Computed values

Task: estimate the r2SCAN+rVV10 with HSE06 band edges result for cubic germanium(110) on top of tetragonal copper gallium diselenide (110).
Answer: valence band offset ΔEv (positive if lower in CuGaSe2) 0.95 eV
In the lab, the interface of Ge with CuGaSe2 shows a valence band offset of 0.62 eV (Ge's edge is the higher, amorphous Ge on fractured CuGaSe2, photoemission).

Q: What does HSE give for cubic beryllium telluride (100) on top of tetragonal Ga2AsP(001) [zincblende (100)], coincidence cell 4 (remark: not checked against measurements)?
A: The valence band offset ΔEv (positive if lower in Ga2AsP) is 0.41 eV and the conduction band offset ΔEc (positive if lower in Ga2AsP) is 1.02 eV.

Task: estimate the r2SCAN+rVV10 with HSE06 band edges result for orthorhombic Sr2GeSe4(100) on top of tetragonal Cu2CdSiTe4(110).
Answer: valence band offset ΔEv (positive if lower in Cu2CdSiTe4) -0.48 eV and conduction band offset ΔEc (positive if lower in Cu2CdSiTe4) 1.02 eV

Task: estimate the HSE result for cubic zinc telluride (110) on top of tetragonal silver aluminum telluride (110), coincidence cell 2 (remark: this method missed its lab check).
Answer: valence band offset ΔEv (positive if lower in AgAlTe2) -0.14 eV and conduction band offset ΔEc (positive if lower in AgAlTe2) -0.07 eV